DFT results

Compound  Symmetry  Theory  Remark  Result
Al2K2Po3Te  No. 42  MS1  -  volume 35.3 Å3/atom
ordered HgS0.6Te0.4  No. 160  AM05  doubtful: it includes the strain energy of another functional's geometry  enthalpy of formation -0.12 eV atom⁻¹
Al2Ga3P2Sb3  No. 160  r2SCAN  -  a-axis lattice constant 4.156 Å; length of lattice vector c 51.01 Å; ρ_calc 4.507 g/cc; ⟨d_NN⟩ 2.483 Å
AuBiOSe  Cmme  LDA  -  lowest zone-center optical phonon frequency (negative if imaginary) 18.55 cm^-1